Computed values

ordered Cd0.5Hg0.5Se0.5Te0.5 (No. 25) by PBEsol+D3(BJ) -> heat of formation -0.2 eV/atom
Fe2Co3Ni3 (P4mm), +4.5% biaxial strain in the (110) plane by EAM (force field) -> volume per atom 12 Å³ per atom
ordered Ge0.5Si0.5O2 (No. 82), (110) in-plane biaxial strain of +1.5%, no out-of-plane cell relaxation by DFT-PBE -> mean distance to the closest neighbouring atom 1.669 Å, minimum distance from Ge to its nearest neighbors 1.772 Å, d_max from Ge to its first coordination shell 1.772 Å
ordered Mg0.5Zn0.5O (No. 156), under uniaxial strain of -0.75% in the [0001] direction by DFT-PBEsol -> orientationally averaged effective hole mass (harmonic average) 1.027 mₑ, strain energy per atom 0.258 meV per atom, uniaxial stress (+ tensile, − compressive) -0.794 GPa
ZrSn2PtTe8 (C2/m) by DFT (r2SCAN) -> mean bond length between the Te site and its 3 nearest neighbours 2.899 Å
ordered CoNiSi0.5Ge0.5 (No. 6) by PET-OMat-S (machine-learned potential) (remark: without LO-TO splitting) -> ω_max(Γ) 387 1/cm
ordered ZrGe0.5Si0.5O4 (No. 82), under uniaxial strain of +1.2% in the [110] direction by DFT-PBE -> calculated bandgap energy 3.9 eV
Sr2ZrRuO6 (No. 87), under uniaxial strain of +3.6% in the [100] direction, other dimensions fixed by rev-vdW-DF2 -> near-Fermi-level density of states (DOS, window half-width ≈ 0.2 eV) 0.277 states/eV per atom, spin polarisation of the electronic states near the Fermi level -92.92 %, max. atomic spin moment ms 1.412 Bohr magnetons
Ru2NbVN4 (Cm), +1.2% biaxial strain in the (001) plane by rev-vdW-DF2 -> near-Fermi-level density of states (DOS, window half-width ≈ 0.2 eV) 0.541 states/eV per atom
SrPbAsBr (Pmm2) by PBEsol+D3(BJ) -> calculated minimum vertical band gap 1.074 eV
HfTiRu2O8 (P2/m), +2.4% uniaxial strain along [100], other dimensions held by DFT-PBE (remark: doubtful: the average over energy may be far from the value at the Fermi level itself, and can even change the other way) -> near-Fermi-level density of states (DOS, window half-width ≈ 0.4 eV) 0.670 states/eV per atom
Fe8Co7Ni (P4/mmm), -1% biaxial strain in the (001) plane by DFT-PBE -> near-Fermi-level density of states (DOS, window half-width ≈ 0.4 eV) 0.816 states/eV per atom, spin polarisation of the electronic states near the Fermi level -60.56 %, max. atomic spin moment ms 2.806 Bohr magnetons, strain energy per atom 1.615 meV per atom, average in-plane normal stress (+ tensile, − compressive) -1.966 GPa